At the HSE06 level, Si6TaV2 in C222, no. 21 shows a computed E_gap of 0.00 eV. At the LDA level, F6HgRh in R-3, no. 148 shows a computed E_gap of 0.00 eV. According to r2SCAN, BaCaMg2 in P4/mmm, no. 123 (on the lattice of BaSrMg2) has a computed E_gap of 0.00 eV. According to HSE06, Ba3BrCl5 in Amm2, no. 38 has a computed E_gap of 5.71 eV.